First-principles data

the reaction of H3PO4 with SiF3–OSi(OH)3 (model compound for SiO2) that cleaves the Si–O linkage in aqueous solution (no added explicit water, 1 mol L⁻¹ etchant, associative reaction path) was studied in r²SCAN-D4/SMD//B3LYP-D4 (remark: this method missed its lab check; in ωB97M-V/SMD it lies below a neighboring minimum, so is no barrier from that side), where its G(TS2) − G(separated reactants) for H transfer at 25 °C equals 35.2 kJ mol⁻¹. gaseous YO(OH) (name: hydroxooxoyttrium) was studied in binary-encounter-Bethe (BEB) theory on Hartree-Fock orbitals with an ωB97M-V threshold (remark: not checked against measurements), where its electron-impact TICS at 10 eV equals 0.196 Å², its electron-impact TICS at 12 eV equals 0.856 Å², its electron-impact TICS at 15 eV equals 2.10 Å² and its electron-impact TICS at 20 eV equals 3.88 Å². Niobium at a substitutional site (Nb_C) in cubic diamond (carbon) (spin-polarized, total moment 1 μB at charge state 0 and 2 μB at charge state -1) was studied in hybrid DFT (HSE06) (remark: such values missed their lab check), where its Franck–Condon relaxation energy in charge state 0 after a vertical transition from charge state -1 equals 0.05 eV, its Huang–Rhys factor in charge state 0, starting from the geometry of charge state -1 equals 0.70, its effective vibrational energy ħΩ of the charge 0 state along the 0/-1 configuration coordinate equals 71 meV, its Franck–Condon relaxation energy in charge state -1 after a vertical transition from charge state 0 equals 0.06 eV, its Huang–Rhys factor in charge state -1, starting from the geometry of charge state 0 equals 0.74 and its effective vibrational energy ħΩ of the charge -1 state along the 0/-1 configuration coordinate equals 76 meV. A free-standing 0.2 nm thick (112) film of Pt2Si (diplatinum silicide) (I4/mmm, #139) (conduction along [1-10] at 300 K, thickness of 1 atomic plane) was studied in DFT (r2SCAN) (remark: not checked against measurements), where its width-normalised ballistic conductance for a chemical potential shift of -0.2 eV equals 3.15 G₀/nm, its width-normalised ballistic conductance for a chemical potential shift of -0.1 eV equals 2.85 G₀/nm, its width-normalised ballistic conductance for a chemical potential shift of +0.1 eV equals 3.06 G₀/nm and its width-normalised ballistic conductance for a chemical potential shift of +0.2 eV equals 3.30 G₀/nm. Within DFT-PBEsol, an isolated Ta adatom on Rh(111) under 3% biaxial tensile strain (remark: the same calculation in r2SCAN+rVV10 missed its lab check on metal adatoms) is found to have an energy change on adsorbing an isolated atom on the surface (negative if bound) of -9.017 eV. a short-circuited Co(0001)/ZrO2(111)/Co(0001) capacitor with a polar Pca2_1 film (6 cation layers thick, hcp Co strained to match the film, abrupt interfaces, single domain, polarization relative to cubic fluorite) was studied in RPBE on r²SCAN+rVV10 geometries (remark: the same calculation in HSE06 missed its lab check; an electrode reconstructed), where its electron barrier height for polarization directed away from the interface equals 1.25 eV, its electron barrier height for polarization directed toward the interface equals 1.29 eV, its φ_Bp at the interface where P points from the electrode into the film equals 2.66 eV and its Schottky barrier for holes Φ_Bp (P toward the contact) equals 2.62 eV. Iridium substituting for silicon (Ir_Si) in quartz (silicon dioxide) (P3221, #154) (charge -2, spin 1/2, about C1 symmetry, nucleus: Si with 4 O at 1.58 to 1.64 Å, 3.04 Å from the atom with the most spin) was studied in r²SCAN on HSE06 geometries (remark: the isotropic part lacks core polarization), where its isotropic hyperfine interaction with the ²⁹Si nucleus equals 4.83 MHz and its silicon-29 dipolar hyperfine coupling constant (A∥ − A_iso)/2 equals -0.90 MHz. the reaction CH3C(CH3)NC(CH3)NCH(CH2)CH2* → CH3C(CH2)NC(CH3)NCH(CH2)CH2* + H* on Al-terminated NiAl(100) was studied in RPBE//rev-vdW-DF2, where its activation barrier relative to the adsorbed reactant equals 1.16 eV. Within r²SCAN+rVV10, a wurtzite Al0.67Sc0.33N(0001) thin-film capacitor with its top and bottom Pt(111) electrodes shorted together (8 cation planes thick, ordered alloy with zigzag chains of the rarer cation, fcc Pt strained to fit the film, single domain, with 1/3 O added for each outermost cation at its top interface, polarized toward the top interface) (remark: not checked against measurements; an interface reacted) is found to have a top-contact Schottky barrier for electrons minus that of the stoichiometric contact of -1.29 eV. Within HISS, H interstitial in amorphous In-Ga-Sn-O (In:Ga:Sn = 4:1:1) (remark: a learned potential made the glass; not checked against measurements; some of its traps are shallow in r2SCAN, and may ionise in a larger cell) is found to have a standard deviation over samples of the +1/-1 occupancy level, each charge at its most stable site of 0.26 eV. Within DFT (r2SCAN), P-4m2 InAlP2 doped with 1.4×10^21 cm^-3 O on P sites (6.25% substitution) (ordered alloy, periodically repeated neutral dopants, lattice constants fixed at the undoped r2SCAN values, no SOC) (remark: not checked against measurements; other states lie between the host-like edges) is found to have a calculated ΔE_g on doping (host-like band edges) of 0.254 eV. Within LAK ΔSCF on r²SCAN geometries, an O atom (neighbours Ga at 1.86 Å (which has 4 O), Ga at 1.89 Å (4 O), In at 2.17 Å (6 O)) in amorphous ternary oxide containing indium and gallium in a mole ratio of 1 to 2 (defect-free quenched configuration #7) (remark: not checked against measurements; a learned potential made the glass) is found to have a XPS chemical shift ΔE_b of the O 1s level relative to its mean in the defect-free film of 0.10 eV. The reaction O-H* + O-TaCl4* → (O)2TaCl3* + HCl (later ligand exchange; following O-H* + TaCl5 → O-TaCl4* + HCl; the grafted Ta is bonded to one O and one OH of the surface) on amorphous InGaZnO4 with 6.9 OH per nm² (1.16 nm² cell) was studied in RPBE//r²SCAN+rVV10 (remark: not checked against measurements; one patch of a glass that a learned potential made), where its energy of reaction including desorption of the gaseous product equals 0.16 eV, its ΔE to the adsorbed products (before desorption) equals 0.43 eV and its energy cost of releasing the product molecule from the surface into the gas phase equals -0.27 eV. A Zn atom (bonded to 4 O; 3.48 Å from the defect) at interstitial H (charge -1; as a hydroxyl; nearest metals Zn at 2.4 Å, Ga at 2.4 Å, Ga at 2.6 Å, Ga at 2.8 Å and Zn at 3.1 Å) in amorphous In-Ga-Zn oxide (In:Ga:Zn = 1:3:6) was studied in DFT (r2SCAN) (remark: such values missed their lab check; a learned potential made the glass; metals trap two of the electrons, and in HSE06 such forms are almost never as stable as charge +1), where its zinc-67 quadrupolar coupling C_Q equals -19.4 MHz and its electric field gradient asymmetry parameter equals 0.56. Within r²SCAN molecular dynamics, one impact of a neutral 25 eV Ar atom on β-Si3N4(0001) slab carrying 6.0 NH2 and 6.0 NH per square nanometer (incident along the normal, on a line that passes 1.55 Å from H 0.1 Å above the top and 0.40 Å from H 0.8 Å below the top, slab at 0 K, depths below the host's highest atom, negative above it) (remark: one trajectory, not a mean) is found to have an E_kin of the projectile at 1.2 fs of 25.03 eV, an E_kin of the projectile at 7.1 fs of 24.91 eV, an E_kin of the projectile at 13 fs of 24.25 eV, an E_kin of the projectile at 19 fs of 21.70 eV, an E_kin of the projectile at 26 fs of 13.52 eV and an E_kin of the projectile at 28.7 fs of 9.77 eV. Within DD-PBE0, interstitial H in amorphous In-Si oxide (In:Si = 5:1) (155-atom sample no. 4, Fermi level at the conduction band minimum, against ½H2) (remark: a learned potential made the glass; not checked against measurements; includes a lasting rearrangement of the glass) is found to have a formation energy of the charge -1 defect at its most stable site as an OH group with two electrons trapped alongside of -0.35 eV.